crystal	space group	case	method	remark	result
BaScB2O6	R-3	-	r²SCAN	-	density of states within about 0.2 eV of the Fermi level 0.496 states/eV per atom
anti-ThCr2Si2-type BiGd2O2	-	-	LDA (VWN)	-	density of states within about 0.2 eV of the Fermi level 0.146 states/eV per atom; spin polarisation near the Fermi level -13.22 %; largest spin moment on one atom 6.864 μB
cubic intermetallic Cr3Ir	Pm-3n, cubic	-	r²SCAN	-	density of states within about 0.2 eV of the Fermi level 1.431 states/eV per atom
tetragonal CaCoNiGe2 (calcium cobalt nickel germanide)	I-4m2, tetragonal	-	optPBE-vdW	-	density of states within about 0.2 eV of the Fermi level 0.624 states/eV per atom; spin polarisation near the Fermi level 3.01 %; largest spin moment on one atom 0.664 μB
Ru2CuAl6	C2/m	at 10 GPa	SCAN	-	density of states within about 0.2 eV of the Fermi level 0.179 states/eV per atom
TiTe3	P4/mmm	-	SCAN+rVV10	-	density of states within about 0.2 eV of the Fermi level 0.457 states/eV per atom; mean Fermi velocity 8.363 10⁵ m/s; spin polarisation near the Fermi level 43.73 %; largest spin moment on one atom 1.650 μB
hexagonal Au2Ge3 (gold germanide)	P6_3/mmc, hexagonal	-	MS-PBEl	-	density of states within about 0.2 eV of the Fermi level 0.419 states/eV per atom
orthorhombic intermetallic Ni5Sn	Cmmm, orthorhombic	-	DFT-LDA	-	density of states within about 0.2 eV of the Fermi level 1.442 states/eV per atom
Nb2AuC	P63/mmc	-	r²SCAN	-	density of states within about 0.2 eV of the Fermi level 0.514 states/eV per atom
tetragonal CuNb2Sb3 (copper niobium antimonide)	P-4m2, tetragonal	-	SCAN+rVV10	-	density of states within about 0.2 eV of the Fermi level 0.528 states/eV per atom
hexagonal intermetallic Sc3Pd2Sn4	P-6, hexagonal	-	rMS-RPBEl	-	density of states within about 0.2 eV of the Fermi level 0.695 states/eV per atom
Sr2MgCd3	Cm	-	HSE	-	density of states within about 0.2 eV of the Fermi level 0.560 states/eV per atom
tetragonal Fe2WCSn	P4/mmm, tetragonal	+2% (001) biaxial strain, out-of-plane dimension fixed	HISS	-	density of states within about 0.2 eV of the Fermi level 0.241 states/eV per atom; spin polarisation near the Fermi level -67.55 %; largest spin moment on one atom 2.637 μB
rhombohedral SnCd4Se2Te3	R-3m, rhombohedral	in the Pb4SnSe2Te3 lattice	r²SCAN	doubtful	density of states within about 0.2 eV of the Fermi level 0.277 states/eV per atom
cubic intermetallic IrAl2	Fm-3m, cubic	-	GGA-PBEsol	-	density of states within about 0.2 eV of the Fermi level 0.419 states/eV per atom; mean Fermi velocity 8.494 10⁵ m/s; shear modulus (Hill average) 42.46 GPa; Young's modulus (Hill average) 116.4 GPa; elastic constant C11 200.4 GPa; elastic constant C12 123.9 GPa
rhombohedral niobium disulfide	R-3m, rhombohedral	-2% axial strain in the [11-20] direction	r2SCAN+D3(BJ)	-	density of states within about 0.2 eV of the Fermi level 0.575 states/eV per atom; mean Fermi velocity 4.590 10⁵ m/s; energy relative to the unstrained cell 3.499 meV/atom; uniaxial stress, positive in tension -2.966 GPa
tetragonal intermetallic Sc2Zn	I4/mmm, tetragonal	-	AM05	-	density of states within about 0.2 eV of the Fermi level 1.344 states/eV per atom; mean Fermi velocity 1.897 10⁵ m/s
Mo2Au	I4/mmm	-	HSEsol	-	density of states within about 0.2 eV of the Fermi level 0.508 states/eV per atom; mean Fermi velocity 6.905 10⁵ m/s
SrHg2InBi	C2/m	-1% biaxial strain in the (010) plane	HSE	doubtful	density of states within about 0.2 eV of the Fermi level 0.124 states/eV per atom
tetragonal intermetallic Re4FeAl5	P4/mmm, tetragonal	-	PBEsol+SOC	-	density of states within about 0.2 eV of the Fermi level 1.017 states/eV per atom
tetragonal Pt5SnSb (platinum tin antimonide)	P4/mmm, tetragonal	-	HSE	-	density of states within about 0.2 eV of the Fermi level 0.294 states/eV per atom
hexagonal ZnAuSb (zinc gold antimonide)	P6_3mc, hexagonal	(0001)-plane biaxial strain: -3%	GGA-PBEsol	-	density of states within about 0.2 eV of the Fermi level 0.431 states/eV per atom; mean in-plane stress, positive in tension -2.508 GPa
Pt2RuAl4	R3m	-	DFT-LDA	doubtful: the average over energy may be far from the value at the Fermi level itself, and can even change the other way	density of states within about 0.2 eV of the Fermi level 0.570 states/eV per atom
Nb4Co3	P6/mmm	-	r²SCAN	-	density of states within about 0.2 eV of the Fermi level 0.909 states/eV per atom; shear modulus (Hill average) 113.9 GPa; Young's modulus (Hill average) 291.5 GPa; elastic constant C11 404.6 GPa; elastic constant C12 127.8 GPa; elastic constant C13 122.6 GPa